First-principles data

Formula, Symmetry, Theory, ΔH_mix relative to In5GaAs2Sb4 (Cm) and In5GaP2Sb4 (Cm) [meV per atom]
In5GaAsPSb4, Cm, N12, -0.149